Calculated properties

Crystal	Symmetry	System	Method	Remark	Result
Rh9Y2Sr	No. 166	(02-21) face	r²SCAN	-	surface energy σ 1.8 J m-2
HfGaGdCaO6	No. 7	(010) face, against: GaN	band alignment (HSE06, as a correction to r2SCAN)	-	E_CBM − E_CBM(GaN) at the HSE06 level 2.12 eV; valence-band discontinuity ΔEv seen by holes from GaN (HSE06 hybrid functional) 1.25 eV; lower of the HSE06 electron and hole injection barriers from GaN 1.25 eV
Be8CaC3N2	No. 164	-	HSE	-	calculated direct gap Eg^dir 3.00 eV
Ti4Os5Ge	C2/m	-	r²SCAN	-	calculated VBM–CBM gap 0.0 eV
OsAsP	No. 31	(110) face	r²SCAN	-	surface energy σ 1.6 J m-2
NbNaO3	No. 2	-	r²SCAN	-	magnetic moment 0.0 μ_B/atom
Ge28Sb3	R3m	(32-51) surface	r2SCAN+rVV10	-	surface energy σ 1.1 J m-2
PtNiTi2	No. 11	spin-unpolarized	r²SCAN	-	heat of formation -0.7 eV per atom
Mo3Sc	No. 129	(001) face	r²SCAN	-	vacuum work function 2.9 eV
PdW2Ta	No. 131	(112) face	r²SCAN	on (112), O next to Ta, H to Pd and Ta	ΔE‡_diss(H2O*, r²SCAN) 0.27 eV; ETS(H2O dissociation, r²SCAN) -0.84 eV
Hf15PbO32	No. 1	-	HSE	-	calculated VBM–CBM gap 3.9 eV
NaSbSe2	No. 15	(010) face	r2SCAN+rVV10	-	surface energy σ 0.3 J m-2
LiRuO3	C2/c	-	r²SCAN	-	magnetic moment 0.0 μ_B/atom
In2Cs2SiP4	No. 72	-	r2SCAN+rVV10	-	D_calc 4.21 g cm⁻³; energy relative to the most stable decomposition products -1 meV atom⁻¹; cohesive energy 3.39 eV per atom
Hf4Y2Ca2N7	No. 164	-	r²SCAN	-	D_calc 8.44 g cm⁻³; energy relative to the most stable decomposition products 145 meV atom⁻¹; cohesive energy 6.41 eV per atom; total DOS at the Fermi energy 0.30 per eV per atom
Al2RhLi	No. 63	(001) face	r²SCAN	-	surface energy σ 1.3 J m-2